DFT results

Ta3S5 (P1), (21-2) surface, ending in 2 Ta (out of 5 Ta) over 5 S and, on the other side, ending in 3 Ta (out of 5 Ta) over TaS5 | DFT (r2SCAN) | averaged surface energy E_surf 1.36 J/m2 | average tensile surface stress (τ11 + τ22)/2 1.0 N/m
YCu2Si2 (I4/mmm), (101) surface, ending in Y over Cu and, on the other side, ending in Cu over Si | DFT (r2SCAN) | averaged surface energy E_surf 1.78 J/m2 | average tensile surface stress (τ11 + τ22)/2 0.8 N/m
SnCdSbAs (Cc, No. 9), (110)-oriented surface, terminated by half a plane of Sb over Cd and, on the other side, terminated by half a plane of Sb over Cd, Sb and Sn | r²SCAN+rVV10 | averaged surface energy E_surf 0.64 J/m2 | average tensile surface stress (τ11 + τ22)/2 1.5 N/m
C12H16AgBF4N4O2 (P-4, No. 81), (111)-oriented surface, terminated by N (out of CN) over 2 H (out of CH2N), half a plane of C, HF, H, C3H3, half a plane of H and CH and, on the other side, terminated by half a plane of H over 2 H, half a plane of C, CN (out of CH2N), H, C (out of CN) and H | r²SCAN+rVV10 | averaged surface energy E_surf 0.21 J/m2 | unoccupied surface-state depth (Ec − Ess) 0.37 eV | average tensile surface stress (τ11 + τ22)/2 0.1 N/m
BaCuS3 (barium copper sulfide) (P2_1, No. 4), (010)-oriented surface, terminated by S over S and BaCuS and, on the other side, terminated by BaCuS over S | r²SCAN+rVV10 | averaged surface energy E_surf 0.62 J/m2 | average tensile surface stress (τ11 + τ22)/2 0.2 N/m
Tb4Bi3 (I-43d), (211) surface, ending in Tb over Tb and Bi and, on the other side, ending in Tb over Bi | r²SCAN+rVV10 | averaged surface energy E_surf 1.11 J/m2 | average tensile surface stress (τ11 + τ22)/2 0.4 N/m
Mg3Sn2O7 (magnesium tin oxide) (Cmc2_1, No. 36), (110)-oriented surface, terminated by O over Mg and, on the other side, terminated by O over Sn, O and MgO | DFT (r2SCAN) | averaged surface energy E_surf 1.63 J/m2 | E − E_VBM of occupied surface states 1.13 eV | unoccupied surface-state depth (Ec − Ess) 0.25 eV | average tensile surface stress (τ11 + τ22)/2 0.3 N/m
Sc3Ti5N8 (scandium titanium nitride) (R-3m, No. 166), (0001)-oriented surface, terminated by Sc3Ti over 4 N and, on the other side, terminated by 4 N over 4 Ti | DFT (r2SCAN) | averaged surface energy E_surf 3.59 J/m2 | average tensile surface stress (τ11 + τ22)/2 -2.1 N/m
brownmillerite-type AlMnCa2O5, (100)-oriented surface, terminated by half a plane of O over Mn and, on the other side, terminated by half a plane of O over Ca | DFT (r2SCAN) | averaged surface energy E_surf 1.91 J/m2 | average tensile surface stress (τ11 + τ22)/2 0.4 N/m
intermetallic UCoGa5 (P4/mmm, No. 123), (100)-oriented surface, terminated by UCoGa2 over 3 Ga and, on the other side, terminated by 3 Ga over UCoGa2 | DFT (r2SCAN) | averaged surface energy E_surf 1.46 J/m2 | average tensile surface stress (τ11 + τ22)/2 1.2 N/m
intermetallic La6PtAg5 (Cmmm, No. 65), (001)-oriented surface, terminated by 3 Ag over 3 La and, on the other side, terminated by 3 La over PtAg2 | DFT (r2SCAN) | averaged surface energy E_surf 0.96 J/m2 | average tensile surface stress (τ11 + τ22)/2 0.5 N/m
G-phase Al16Co7Ti6, (111)-oriented surface, terminated by 3 Ti over 3 Al and, on the other side, terminated by 3 Al over Al | DFT (r2SCAN) | averaged surface energy E_surf 1.99 J/m2 | average tensile surface stress (τ11 + τ22)/2 1.7 N/m
V7S8 (vanadium sulfide) (P-1, No. 2), (-221)-oriented surface, terminated by V2S2 (out of V7S8) over V7S8 and, on the other side, terminated by V5S6 (out of V7S8) over V7S8 | DFT (r2SCAN) | averaged surface energy E_surf 1.34 J/m2 | average tensile surface stress (τ11 + τ22)/2 0.1 N/m
intermetallic Ba8Pt5 (Amm2, No. 38), (010)-oriented surface, terminated by Pt over Ba and, on the other side, terminated by Ba over Ba and Pt | DFT (r2SCAN) | averaged surface energy E_surf 0.40 J/m2 | average tensile surface stress (τ11 + τ22)/2 0.6 N/m
SrMg2InGe (strontium magnesium indium germanide) (I4mm, No. 107), (001)-oriented surface, terminated by Sr over Ge and, on the other side, terminated by In over 2 Mg | DFT (r2SCAN) | averaged surface energy E_surf 0.94 J/m2 | average tensile surface stress (τ11 + τ22)/2 1.1 N/m
Co4ZnSi3 (cobalt zinc silicide) (R3, No. 146), (01-12)-oriented surface, terminated by Zn over Si and, on the other side, terminated by CoSi over Co | DFT (r2SCAN) | averaged surface energy E_surf 2.10 J/m2 | average tensile surface stress (τ11 + τ22)/2 2.4 N/m
GdPdSb (P63mc), (10-12) surface, ending in half a plane of Pd over Sb | DFT (r2SCAN) | averaged surface energy E_surf 1.04 J/m2 | average tensile surface stress (τ11 + τ22)/2 0.8 N/m
Cs3U2O10P (C2/c, No. 15), (111)-oriented surface, terminated by Cs0.5O (out of CsO) over Cs and, on the other side, terminated by O over 0.5 Cs (out of CsO) and O | DFT (r2SCAN) | averaged surface energy E_surf 0.55 J/m2 | E − E_VBM of occupied surface states 0.88 eV | unoccupied surface-state depth (Ec − Ess) 0.54 eV | average tensile surface stress (τ11 + τ22)/2 0.4 N/m
CrNb3S6 (chromium niobium sulfide) (P6_322, No. 182), (10-11)-oriented surface, terminated by S over Nb, S, S, Nb, S and Cr and, on the other side, terminated by S over Nb, S, S, Nb, S, S, Nb, S and Cr | DFT (r2SCAN) | averaged surface energy E_surf 1.49 J/m2 | average tensile surface stress (τ11 + τ22)/2 0.3 N/m
Pr2Zn6Ge3 (praseodymium zinc germanide) (P-62m, No. 189), (11-21)-oriented surface, terminated by half a plane of Zn over 4 Zn and, on the other side, terminated by half a plane of Zn over Ge | DFT (r2SCAN) | averaged surface energy E_surf 1.07 J/m2 | average tensile surface stress (τ11 + τ22)/2 1.2 N/m
δ3-MoN, (10-10)-oriented surface, terminated by 2 N over Mo and, on the other side, terminated by 2 N over 2 Mo | DFT (r2SCAN) | averaged surface energy E_surf 2.30 J/m2 | average tensile surface stress (τ11 + τ22)/2 -1.3 N/m
Ti8ON4 (P-4m2, No. 115), (001)-oriented surface, terminated by Ti2N over Ti and, on the other side, terminated by Ti over O | DFT (r2SCAN) | averaged surface energy E_surf 1.77 J/m2 | average tensile surface stress (τ11 + τ22)/2 2.8 N/m
La4Sn2O (lanthanum tin oxide) (I4/mmm, No. 139), (101)-oriented surface, terminated by LaO over La and, on the other side, terminated by La over Sn | DFT (r2SCAN) | averaged surface energy E_surf 0.82 J/m2 | average tensile surface stress (τ11 + τ22)/2 0.7 N/m
AgBiZrS4 (silver bismuth zirconium sulfide) (Imma, No. 74), (110)-oriented surface, terminated by half a plane of Ag over S | DFT (r2SCAN) | averaged surface energy E_surf 0.35 J/m2 | average tensile surface stress (τ11 + τ22)/2 0.0 N/m
intermetallic SrZn5 (P6/mmm, No. 191), (10-11)-oriented surface, terminated by Zn over Zn and Zn and, on the other side, terminated by SrZn2 over Zn | DFT (r2SCAN) | averaged surface energy E_surf 1.04 J/m2 | average tensile surface stress (τ11 + τ22)/2 1.0 N/m
NiAs-type LaI, (10-11)-oriented surface, terminated by I over La and, on the other side, terminated by La over I | r²SCAN+rVV10 | averaged surface energy E_surf 0.69 J/m2 | average tensile surface stress (τ11 + τ22)/2 0.4 N/m
Hf3BN2 (Immm, No. 71), (011)-oriented surface, terminated by N over Hf and N and, on the other side, terminated by Hf over B | DFT (r2SCAN) | averaged surface energy E_surf 2.62 J/m2 | average tensile surface stress (τ11 + τ22)/2 0.9 N/m
Ti3TaN (titanium tantalum nitride) (Pm-3m, No. 221), (111)-oriented surface, terminated by Ti3Ta over N and, on the other side, terminated by N over Ti3Ta | DFT (r2SCAN) | averaged surface energy E_surf 2.80 J/m2 | average tensile surface stress (τ11 + τ22)/2 0.2 N/m
C15 Al2Er, (111)-oriented surface, terminated by half a plane of Er over Al and, on the other side, terminated by half a plane of Er over 3 Al | DFT (r2SCAN) | averaged surface energy E_surf 1.53 J/m2 | average tensile surface stress (τ11 + τ22)/2 1.7 N/m
LaIr2GaP (lanthanum iridium gallium phosphide) (P4/nmm, No. 129), (001)-oriented surface, terminated by P over 2 Ir and, on the other side, terminated by La over Ir | DFT (r2SCAN) | averaged surface energy E_surf 1.40 J/m2 | average tensile surface stress (τ11 + τ22)/2 2.1 N/m
Yb2MnS4 (ytterbium manganese sulfide) (Fd-3m, No. 227), (100)-oriented surface, terminated by half a plane of Mn over Yb2S4 | DFT (r2SCAN) | averaged surface energy E_surf 0.61 J/m2 | average tensile surface stress (τ11 + τ22)/2 1.6 N/m
SrLaO2(O2) (Cm), (100) surface, ending in O over O, O and La and, on the other side, ending in O over Sr | DFT (r2SCAN) | averaged surface energy E_surf 0.77 J/m2 | average tensile surface stress (τ11 + τ22)/2 0.1 N/m